{"compound": "sodium copper vanadium oxide (NaCuVO4)", "space_group": "Cmcm, no. 63", "method": "rev-vdW-DF2", "density of states within about 0.4 eV of the Fermi energy [states/eV per atom]": 0.298, "DOS spin polarization near EF [%]": -58.91, "maximum site-projected spin moment [μB]": 0.605}
{"compound": "calcium copper phosphide (Ca2Cu6P5)", "space_group": "I4/mmm, no. 139", "system": "+1% (001) biaxial strain", "method": "AM05", "density of states within about 0.4 eV of the Fermi energy [states/eV per atom]": 0.206}
{"compound": "Na4Co4PAs3", "space_group": "Pmm2", "method": "DFT (PBE)", "density of states within about 0.4 eV of the Fermi energy [states/eV per atom]": 0.684}
{"compound": "MoTi4V2N7", "space_group": "R3m", "method": "DFT (PBE)", "density of states within about 0.4 eV of the Fermi energy [states/eV per atom]": 0.545}
{"compound": "Re4S5Se3", "space_group": "P3m1", "method": "optB88-vdW", "density of states within about 0.4 eV of the Fermi energy [states/eV per atom]": 0.728}
{"compound": "barium scandium iridium silicide (BaScIr6Si4)", "space_group": "P6/mmm, no. 191", "system": "under 12 GPa", "method": "RPBE", "remark": "doubtful", "density of states within about 0.4 eV of the Fermi energy [states/eV per atom]": 0.321}
{"compound": "Hf3NbO8", "space_group": "P-4m2", "system": "+1.6% biaxial strain in the (110) plane", "method": "DFT (PBE)", "remark": "doubtful: the average over energy may be far from the value at the Fermi level itself, and can even change the other way", "density of states within about 0.4 eV of the Fermi energy [states/eV per atom]": 0.260}
{"compound": "ruthenium cobalt nickel silicide (RuCo2NiSi8)", "space_group": "P2/m, no. 10", "system": "(001) in-plane biaxial strain of +1%, no out-of-plane cell relaxation", "method": "DFT (PBEsol)", "remark": "doubtful: the average over energy may be far from the value at the Fermi level itself, and can even change the other way", "density of states within about 0.4 eV of the Fermi energy [states/eV per atom]": 0.352}
{"compound": "Sn3Ge3P5N3", "space_group": "P-6", "method": "vdW-DF", "density of states within about 0.4 eV of the Fermi energy [states/eV per atom]": 0.232}
{"compound": "Ge2Si6Ti2VZr", "space_group": "C2, no. 5", "system": "keeping the HfZrTi2Ge2Si6 lattice", "method": "DFT (LDA)", "remark": "doubtful: the average over energy may be far from the value at the Fermi level itself, and can even change the other way", "density of states within about 0.4 eV of the Fermi energy [states/eV per atom]": 0.361}
{"compound": "NbMoN2", "space_group": "Pmma", "method": "DFT (PBEsol)", "density of states within about 0.4 eV of the Fermi energy [states/eV per atom]": 0.438}
{"compound": "tantalum tungsten molybdenum silicide (TaWMo2Si8)", "space_group": "Cmm2, no. 35", "system": "under 1.5 GPa", "method": "DFT (PBEsol)", "density of states within about 0.4 eV of the Fermi energy [states/eV per atom]": 0.237}
{"compound": "C7Si5", "space_group": "Cm, no. 8", "system": "+0.5% (010) biaxial strain", "method": "r2SCAN+D3(BJ)", "density of states within about 0.4 eV of the Fermi energy [states/eV per atom]": 0.087}
{"compound": "sodium lithium tin oxide (NaLiSn4O6)", "space_group": "P-3m1, no. 164", "method": "DFT (PBEsol)", "density of states within about 0.4 eV of the Fermi energy [states/eV per atom]": 0.255}
{"compound": "niobium tungsten molybdenum selenide (NbW2MoSe8)", "space_group": "P3m1, no. 156", "system": "under 4 GPa", "method": "GFN1-xTB (tight binding)", "density of states within about 0.4 eV of the Fermi energy [states/eV per atom]": 0.297}
{"compound": "CGeSi2", "space_group": "P3m1, no. 156", "system": "+0.75% axial strain in the [1-100] direction", "method": "GFN1-xTB (tight binding)", "density of states within about 0.4 eV of the Fermi energy [states/eV per atom]": 0.187}
{"compound": "sodium lithium nickel oxide (Na2LiNi3O6)", "space_group": "P-1, no. 2", "system": "-3% (010) biaxial strain", "method": "RPBE", "density of states within about 0.4 eV of the Fermi energy [states/eV per atom]": 0.339, "DOS spin polarization near EF [%]": 88.73, "maximum site-projected spin moment [μB]": 0.785}
{"compound": "niobium titanium oxide (NbTi3O8)", "space_group": "C222, no. 21", "method": "DFT (PBEsol)", "remark": "doubtful", "density of states within about 0.4 eV of the Fermi energy [states/eV per atom]": 0.351}
{"compound": "lutetium palladium germanide (Lu4PdGe8)", "space_group": "Pmm2, no. 25", "system": "under 10 GPa", "method": "DFT (PBE)", "density of states within about 0.4 eV of the Fermi energy [states/eV per atom]": 0.330}
{"compound": "filled skutterudite LaOs4Sb12", "system": "under 6 GPa", "method": "DFT (r2SCAN)", "remark": "doubtful", "density of states within about 0.4 eV of the Fermi energy [states/eV per atom]": 0.305}
{"compound": "W2TaReS8", "space_group": "P-6m2", "system": "+2% uniaxial strain along [11-20], other dimensions held", "method": "PBE+D3(BJ)", "density of states within about 0.4 eV of the Fermi energy [states/eV per atom]": 0.354, "DOS spin polarization near EF [%]": 10.68, "maximum site-projected spin moment [μB]": 0.355, "strain-induced change in total energy [meV atom⁻¹]": 4.085, "σ_uniaxial (tensile > 0) [GPa]": 3.542}
{"compound": "calcium nickel phosphide (Ca2Ni6P5)", "space_group": "I4/mmm, no. 139", "system": "+3% axial strain in the [001] direction", "method": "DFT (r2SCAN)", "density of states within about 0.4 eV of the Fermi energy [states/eV per atom]": 0.552}
{"compound": "molybdenum chromium nitride (Mo7CrN8)", "space_group": "Pmm2, no. 25", "system": "+1.2% (001) biaxial strain", "method": "DFT (LDA)", "density of states within about 0.4 eV of the Fermi energy [states/eV per atom]": 0.481}
{"compound": "Pd2NiCd intermetallic", "space_group": "Pmm2, no. 25", "system": "NSP calculation", "method": "DFT (LDA)", "remark": "doubtful", "density of states within about 0.4 eV of the Fermi energy [states/eV per atom]": 0.954}